crystal & system & theory & remark & result \\
\hline
CH2CNH adsorbed on Al-terminated NiAl(100) & - & RPBE//rev-vdW-DF2 & the same calculation in rev-vdW-DF2 missed its lab check & E$_{ad}$ (negative = bound) -2.59 eV; formation energy relative to CH$_{4}$(g), NH$_{3}$(g) and H$_{2}$(g) 1.84 eV \\
CoCp2 adsorbed on Co/Si-terminated CoSi(100) precovered with 2.6 N(CH3)2 per nm² & 1.56 nm² cell & RPBE//rev-vdW-DF2 & the same calculation in rev-vdW-DF2 missed its lab check on clean surfaces & E$_{ad}$ (negative = bound) 0.60 eV; change in E$_{ads}$ with respect to the pristine surface (positive = less strongly bound) 0.88 eV \\